With r2SCAN+rVV10, we obtain for the band of the N-H stretch of weakly hydrogen-bonded NH bonded to two Si (mixed with the antisymmetric N-H stretch of weakly hydrogen-bonded NH2 bonded to Hf and Si; one mode per cell) at the reacting site after the step N-H* + Hf(NMe2)4 → N-Hf(NMe2)3* + HNMe2 on β-Si3N4(0001) with 6.0 NH2 and 6.0 NH per nm² (1.5 nm² cell) (remark: such values missed their lab check in r2SCAN+rVV10; the product may have lower forms; rough for a hydrogen-bonded group) an anharmonic wavenumber (Morse estimate) of 3358 cm-1.